Simulation summary

[HSE06] Nb3Cr (space group Fm-3m), (110) surface, 4.5 Å film (remark: doubtful: it includes the strain energy of another functional's geometry): surface energy per unit area = 2.35 J/m2
[Stillinger-Weber (force field)] Hg2CdS3 (space group Imm2), (100) slab, 12.4 Å thin film: surface energy per unit area = 0.75 J/m2
[r2SCAN] V2TiBaO8 (space group P-3m1), (10-10) slab, 9.5 Å thin film: surface energy per unit area = 1.14 J/m2
[WC] Cd3Mg2Se2Te3 (space group I-4m2), (100) slab, 4.5 Å thin film (remark: doubtful: it includes the strain energy of another functional's geometry): surface energy per unit area = 0.32 J/m2
[r²SCAN+D3(BJ)] Rh8W (space group I4/mmm), (110) slab, 11.4 Å thin film: surface energy per unit area = 3.00 J/m2
[PET-OMat-S (machine-learned potential)] Co2RbSe2 (space group I4/mmm), (101) slab, 3.7 Å thin film: surface energy per unit area = 0.40 J/m2
[HISS] Zn3TiZr2 (space group P4/mmm), (101) slab, 9.2 Å thin film (remark: doubtful: it includes the strain energy of another functional's geometry): surface energy per unit area = 2.13 J/m2
[r2SCAN] InRuZr6 (space group R-3), (10-10) slab, 4.7 Å thin film: surface energy per unit area = 1.52 J/m2
[PBEsol] PrGeSi (space group Imma), (110) slab, 4.3 Å thin film (remark: doubtful): surface energy per unit area = 0.97 J/m2
[BEEF-vdW] Sc3Ru2Co (space group Cmmm), (010) surface, 19.9 Å film (remark: doubtful: it includes the strain energy of another functional's geometry): surface energy per unit area = 1.96 J/m2
[PBEsol] ScGe (space group Pnma), (001) slab, 5.4 Å thin film: surface energy per unit area = 1.72 J/m2
[r2SCAN] scotlandite (PbSO3), (010) slab, 5.3 Å thin film: surface energy per unit area = 0.35 J/m2
[PET-MAD-S 1.6 (machine-learned potential)] HgFr2F2Cl2 (space group I4/mmm), (100) slab, 5.0 Å thin film: surface energy per unit area = 0.26 J/m2
[WC] RuPdGa2 (space group P4/mmm), (110) surface, 10.8 Å film (remark: doubtful: it includes the strain energy of another functional's geometry): surface energy per unit area = 1.49 J/m2
[PBEsol] Cu2In2Sb (space group C2/m), (100) surface, 8.6 Å film: surface energy per unit area = 0.56 J/m2
[PBEsol] PtCaGeSi2 (space group I4mm), (100) slab, 6.4 Å thin film: surface energy per unit area = 1.04 J/m2